Calculations on rhombohedral pyrochlore La₃Zn₂Sb₃O₁₄ with r²SCAN yield a formation energy per atom of -2.4 eV atom⁻¹.

With r2SCAN+U, we obtain for Sr₂Pb₂YCu₃O₈ [No. 53] a Vzz at the Sr nucleus of 0.79 ×10²¹ V/m², an EFG asymmetry parameter η at the Sr site of 0.05, a Sr NQCC (absolute value) of 5.81 MHz, a highest nuclear quadrupole resonance frequency of strontium of 0.967 MHz, a Vzz at the Pb nucleus of -53.1 ×10²¹ V/m² and an EFG asymmetry parameter η at the Pb site of 0.73.

With r²SCAN, we obtain for Y₂Sc₃In₄ [No. 62] a NN In–In separation of 2.88 angstrom, a dNN(Sc–In) of 2.95 angstrom and a dNN(Y–In) of 3.14 angstrom.

With r2SCAN+rVV10, we obtain for Fr₃RbTe₂ [No. 115] a formation energy per atom of -1.1 eV atom⁻¹.